Calculated properties

PBE0-D3(BJ) on r2SCAN+rVV10 geometries gives the reaction Si-O + HCl → Si-Cl + H-O of one molecule with one Si-O bond in a-La2Si2O7 (at one 1.63 Å bond picked for a low product, with the attacked Si bonded to 4 O, and the leaving O to 1 Si and 3 La at angles of 86°, 89° and 155° to the bond) (remark: a learned potential made the glass) a calculated zone-center band gap of the bare supercell before adding the molecule of 6.68 eV. r2SCAN+rVV10 predicts that MoOCl4/Si(111):H, with each top-layer Si bonded to a single H (undissociated, 0.87 molecules/nm²) (remark: the gap nearly closes, so it's sensitive to the cell and method) has a Bader net charge on the adsorbed molecule or its fragments of -0.36 e, an adsorption-induced vacuum level shift of 1.35 eV and an absolute Hirshfeld spin moment of the adsorbate of 0.38 Bohr magnetons. DFT-HSE06 predicts that a complex of the O vacancy and a B substitutional on Si in zircon-type hafnium silicate (charge +2, spin 1/2, about Cs symmetry, nucleus: Hf with 8 O at 2.10 to 2.31 Å, 4.07 Å from the atom with the most spin) has a local spin population from Voronoi analysis of 0.002 electrons and a d contribution to the site's PAW-sphere spin magnetisation of 0.002 electrons. RPBE//rev-vdW-DF2 gives the reaction H2O* → OH* + H* on Mo(321) precovered with 6.3 I per nm² (1.11 nm² cell) (remark: any barrier to entering the layer is left out) an E_a,app (from the gas-phase reactant) of 0.42 eV. r2SCAN+rVV10 predicts that α-PbO2-type TiO2 with 4 P for Ti and 1 Ti vacancy in 16 formula units (lowest arrangement found, stress-free, space group P1) (remark: not checked against measurements; the α-PbO2-type cell is partly reconstructed; the α-PbO2-type cell's phonons weren't tested) has a shortest lattice parameter of 4.557 Å, a length of the second-longest cell vector of 4.874 Å, a longest cell parameter of 5.681 Å, a V/Z of 31.53 Å3 and a maximum deviation of the atoms from their ideal crystallographic positions of 1.07 Å. PBEsol on HSE06 geometries predicts that a complex of a Ti substitutional on In and a N substitutional on O in bixbyite indium oxide (charge state +1, total spin 1/2, In site with CN = 6 (avg. In–O 2.19 Å), point group ≈ C1) (remark: this charge is never the stable one) has an integrated spin density summed over all In sites of 0.01 electrons, an integrated spin density summed over all N sites of 0.70 electrons, an integrated spin density summed over all O sites of 0.31 electrons and an integrated spin density summed over all Ti sites of -0.02 electrons. DFT-HSE06 predicts that a Ti substitutional on La in A-lanthanum oxide (charge +2, spin 1/2, about Cs symmetry, nucleus: O with 5 La at 2.67 to 2.81 Å and 4 O at 2.96 to 2.97 Å, with the most spin) has a PAW-sphere p spin population of the atom of 0.695 electrons. DFT-HSE06 predicts that a complex of the O vacancy and an Ag substitutional on Zn in B4 zinc oxide (q = 0, S = 1/2, approximate Cs symmetry) (remark: this charge is never the stable one) has an integrated spin density summed over all Ag sites of 0.19 electrons, an integrated spin density summed over all O sites of 0.37 electrons and an integrated spin density summed over all Zn sites of 0.43 electrons.